monoclinic ordered Sc0.75In0.25N (#12), -1% biaxial strain in the (001) plane by DFT-LDA => conduction-band effective mass 0.45 m_e
tetragonal La1 O6 Rb1 Sn2 (#121) by DFT (PBEsol) => conduction-band effective mass 0.33 m_e
rhombohedral Sb1 Sc1 Se2 Te1 (#160), +2.25% uniaxial strain along [1-100] by PBE+D2 (remark: doubtful) => conduction-band effective mass 0.57 m_e
monoclinic O10 Ta3 V1 (#6), on the lattice of Ta3NbO10 by DFT-LDA => conduction-band effective mass 2.49 m_e
monoclinic ordered Sc0.5In0.5N (#12) by DFT-LDA (remark: doubtful) => conduction-band effective mass 0.42 m_e
perovskite SrBiO3, +4.5% biaxial strain in the (001) plane, other dimensions held by r2SCAN meta-GGA => conduction-band effective mass 0.38 m_e
tetragonal Lu1 O8 Si2 Ta1 (#119) by DFT (PBEsol) => conduction-band effective mass 1.81 m_e
trigonal ordered K0.5Li0.5Te0.25Se0.75 (#156), at 0.5 GPa by GLLB-SC => conduction-band effective mass 0.47 m_e
monoclinic Mo1 S5 Se1 W2 (#8), -1% uniaxial strain along [010] by PBE+D3(BJ) (remark: doubtful) => conduction-band effective mass 0.54 m_e
orthorhombic Al1 In1 O3 (#74) by r2SCAN meta-GGA => conduction-band effective mass 0.31 m_e
cubic ordered GaAs0.25P0.75 (#215), +2.4% uniaxial strain along [110] by PBE+D4 => conduction-band effective mass 0.12 m_e
rhombohedral ordered Mg0.5Cd0.5Te (#160) by PBE+D3(BJ) => conduction-band effective mass 0.15 m_e
YSc2InN4 (I-4m2), +0.8% uniaxial strain along [110] by DFT (PBEsol) => conduction-band effective mass 0.28 m_e
K4HI3 (P4/mmm) by PBE+D3(BJ) => conduction-band effective mass 0.39 m_e
orthorhombic Br1 Cs1 Ge1 I2 (#69) by DFT-LDA (remark: doubtful) => conduction-band effective mass 0.16 m_e
orthorhombic Ge5 Si1 (#44), +1.5% biaxial strain in the (001) plane, other dimensions held by r2SCAN meta-GGA (remark: doubtful) => conduction-band effective mass 0.13 m_e
Pb4S2SeTe (Pm) by LDA (VWN) (remark: doubtful: the gap is so narrow that the bands may be inverted) => conduction-band effective mass 0.23 m_e
AgBiCl4, sheet, +4% uniaxial strain along a shortest lattice vector, other dimensions held by DFT (PBE) (remark: doubtful) => conduction-band effective mass 0.63 m_e
tetragonal ordered Ge0.1Si0.9 (#119), +1.6% uniaxial strain along [100] by DFT (PBEsol) (remark: doubtful: the gap is so narrow that the bands may be inverted) => conduction-band effective mass 0.27 m_e
monoclinic C1 O8 Si3 (#12) by revTPSS => conduction-band effective mass 0.64 m_e
Mg2SSe (R3m) by r2SCAN meta-GGA => conduction-band effective mass 0.25 m_e
tetragonal Bi1 O2 S1 Sc1 (#107) by PW91 => conduction-band effective mass 0.50 m_e
tetragonal Ba3 Hf1 O9 Ti2 (#123), at 3 GPa by DFT (PBE) => conduction-band effective mass 0.63 m_e
AlBN2 (Cm) by r2SCAN+rVV10 => conduction-band effective mass 0.76 m_e
monoclinic Mn1 P1 S3 (#12) by r2SCAN meta-GGA => conduction-band effective mass 1.05 m_e
monoclinic Cs6 S6 Sn1 Zn1 (#8) by DFT (PBE) => conduction-band effective mass 0.46 m_e
ordered GeSe0.5Te0.5, 2D sheet, +6% biaxial strain in its plane by GLLB-SC => conduction-band effective mass 0.31 m_e
trigonal ordered In0.5Al0.5P (#156), on the lattice of InGaP2 by DFT (PBE) (remark: doubtful) => conduction-band effective mass 0.12 m_e
W2Mo2S7Se (Pm), -1.6% biaxial strain in the (001) plane by r2SCAN+D3(BJ) (remark: doubtful) => conduction-band effective mass 0.69 m_e
trigonal ordered Mg0.5Zn0.5O (#156), -3% biaxial strain in the (10-10) plane, other dimensions held by r2SCAN meta-GGA => conduction-band effective mass 0.35 m_e
monoclinic ordered InTe0.5Se0.5 (#8), -2.4% biaxial strain in the (001) plane by PBE+D3(BJ) => conduction-band effective mass 0.09 m_e
Sc4AlGaN6 (C2), on the lattice of Sc4AlInN6 by r2SCAN meta-GGA (remark: doubtful) => conduction-band effective mass 0.40 m_e